Crystal & Space group & Functional & Result \\
\hline
RbGeSbTe3 & P21/m & r2SCAN+rVV10 & avg. Bader charge (Rb) 0.78 e; avg. Bader charge (Ge) 0.30 e; avg. Bader charge (Sb) 0.72 e; avg. Bader charge (Te) -0.60 e \\
monoclinic Mg$_{2}$AgAuGa intermetallic & P2$_{1}$/m, no. 11 & r²SCAN & width of the photon-energy range with hyperbolic dispersion 0.00 eV; mean interband ε″ (800–2500 nm) 52 \\
orthorhombic barium palladium germanide Ba$_{2}$Pd$_{2}$Ge & Fdd2, no. 43 & r²SCAN & worst-axis ρ$_{0λ}$ 539 ×10⁻¹⁶ Ω m² \\
orthorhombic barium yttrium sulfide BaY$_{2}$S$_{4}$ & Pnma, no. 62 & r2SCAN+rVV10 & electron DOS effective mass 0.60 m_0; N$_{c}$ at room temperature 1.2e+19 per cm³; energy separation between the two lowest conduction bands 0.26 eV; m$_{h}$ 1.0 m_0; hole DOS mass m$_{dh}$ 1.4 m_0; effective density of states in the valence band at room temperature 4.1e+19 per cm³ \\
tetragonal Sc$_{4}$ZrCo$_{5}$ intermetallic & P4/mmm, no. 123 & r²SCAN & electron occupation of the 3d subshell per scandium atom 2.0; DOS-weighted average of E − E$_{F}$ over occupied Sc 3d states -1.67 eV; electron occupation of the 4d subshell per zirconium atom 3.2; DOS-weighted average of E − E$_{F}$ over occupied Zr 4d states -2.43 eV; electron occupation of the 3d subshell per cobalt atom 7.9; DOS-weighted average of E − E$_{F}$ over occupied Co 3d states -1.74 eV \\
monoclinic PSe & C2/m, no. 12 & r2SCAN+rVV10 shifted to the HSE06 gap & n (λ = 589 nm, E at 41° to a) 2.77; refractive index at 46° from [001] at a wavelength of 589 nm 3.45; refractive index n along [010] at λ = 589 nm 3.53 \\
CsK3Cd2Sn2 & Pm & r²SCAN & electron effective mass along b 0.31 m_0; conduction-band effective mass at 14° from [10−1] 0.65 m_0; conduction-band effective mass at 17° from [101] 1.9 m_0 \\
monoclinic lithium tungsten bromide LiWBr$_{6}$ & C2/m, no. 12 & r2SCAN+U+rVV10 & average volume per atom 28 Å³ per atom \\
monoclinic barium copper platinum oxide Ba$_{3}$CuPtO$_{6}$ & C2/c, no. 15 & r²SCAN & net magnetic moment μ 0.0 μB/atom \\
tetragonal thallium mercury vanadium chloride Tl$_{2}$HgVCl$_{6}$ & I4/m, no. 87 & r2SCAN+U+rVV10 & magnitude of m$_{s}$(V) with SOC 2.46 μ_B; total spin mag. moment incl. SO coupling 3.00 μB per formula unit \\
hexagonal strontium zinc aluminum germanide Sr$_{3}$ZnAl$_{3}$Ge$_{2}$ & P-62m, no. 189 & r²SCAN & electron occupation of the 3d subshell per zinc atom 9.9; DOS-weighted average of E − E$_{F}$ over occupied Zn 3d states -7.60 eV; electron occupation of the 3p subshell per aluminum atom 2.5; DOS-weighted average of E − E$_{F}$ over occupied Al 3p states -2.80 eV; electron occupation of the 4s subshell per germanium atom 1.6; DOS-weighted average of E − E$_{F}$ over occupied Ge 4s states -8.24 eV \\
trigonal ordered NbSe$_{1.5}$S$_{0.5}$ & P-3m1, no. 164 & r2SCAN+rVV10 & closest Nb–S contact distance 2.48 Å; closest Nb–Se contact distance 2.60 Å \\